Calculated properties

crystal; space group; functional; index of refraction calculated with HSE06; birefringence at the HSE06 level; expt.
CsPH₂; Amm2; HSE06, on the structure from r²SCAN+rVV10, of the electrons alone, at long wavelengths; 1.897; 0.086; -
Na3AlF6; Fm-3m; HSE06, on the structure from r²SCAN+rVV10, of the electrons alone, at long wavelengths; 1.338; 0.000; "Na3AlF6 (P21/c): refractive index = 1.35 (at 5000 nm); Na3AlF6 (cryolite, monoclinic, P21/c): size of the birefringence = 0.001 (at 589 nm, maximum birefringence)"
KScTe₂; R-3m; HSE06, on the structure from r²SCAN, of the electrons alone, at long wavelengths; 2.541; 0.491; -
cubic perovskite RbHgF₃; Pm-3m; HSE06, on the structure from r²SCAN, of the electrons alone, at long wavelengths; 1.586; 0.000; -
CaGeTe₂; R-3m; HSE06, on the structure from r²SCAN, of the electrons alone, at long wavelengths; 3.374; 0.451; -
Ba₄PtSe₃; Pm-3m; HSE06, on the structure from r²SCAN+rVV10, of the electrons alone, at long wavelengths; 2.360; 0.000; -
Rb4Ba5W7O28; P2; HSE06, on the structure from r²SCAN, of the electrons alone, at long wavelengths; 1.680; 0.012; -
Rb₅Na₇Lu₄F₂₄; P2; HSE06, on the structure from r²SCAN, of the electrons alone, at long wavelengths; 1.403; 0.003; -